Simulation summary

| formula | space group | case | method | E_surf [J/m²] |
|---|---|---|---|---|
| UPbK2O6 | Fm-3m | (100) slab | DFT (r2SCAN) | 0.77 |